DFT-r2SCAN gives the point defect P_{Si} in β-Si3N4 (charge +1, atom: N with 1 P at 1.65 Å and 2 Si at 1.78 Å, 1.7 Å from the defect) a ground-state q_Bader(N) of -2.23 e and a N Bader charge variation ΔQ with respect to the perfect lattice of 0.08 e. r2SCAN on r2SCAN+rVV10 geometries predicts that an N atom (in C2H6N; bonded to 2 C, and to Al of the surface) of reacted SiH(NMe2)3 (split into C4H13N2Si (on Al and N) and C2H6N (on Al)) on bare AlN(10-10) (coverage 1.08 per nm²) (remark: other products may be lower) has a Bader atomic charge q(N) in the electronic ground state of -1.45 e, a Bader charge on N in the core-hole state, including the charge of the hole of -1.30 e and a gain in QTAIM electron population of the adsorbate due to the core hole (exaggerates the charge transfer) of 0.17. r2SCAN on r2SCAN+rVV10 geometries gives an N atom (bonded to 2 C and Al; accepting an H bond from O; one of 2 alike) of intact adsorbed Al(NMe2)3 on silanol-terminated SiO2 (α-cristobalite, (101) face) with 4.9 single ≡Si–OH sites per nm² (adsorbate coverage of 0.61 per nm²) (remark: at best metastable, as a reacted form is lower) a Bader atomic charge q(N) in the electronic ground state of -1.43 e, a Bader charge on N in the core-hole state, including the charge of the hole of -1.27 e, a gain in QTAIM electron population of the adsorbate due to the core hole (exaggerates the charge transfer) of 0.12 and a highest minus lowest initial-state N 1s core-level shift (CLS) among like atoms of 0.07 eV. DFT-r2SCAN gives B on Ga's site next to Mg on Ga's site in wurtzite GaN (P63mc) (charge -1) a net atomic charge from Bader analysis for one N atom 1.0 Å from the center of the defect of -1.88 e, a N Bader charge (mean of 2 atoms, 2.3 Å from defect centre) of -1.71 e, a N Bader charge (mean of 2 atoms, 2.6 Å from defect centre) of -1.72 e, a net atomic charge from Bader analysis for one Ga atom 2.6 Å from the center of the defect of 1.59 e, a Ga Bader charge (mean of 3 atoms, 2.7 Å from defect centre) of 1.59 e and a net atomic charge from Bader analysis for one N atom 3.1 Å from the center of the defect of -1.72 e.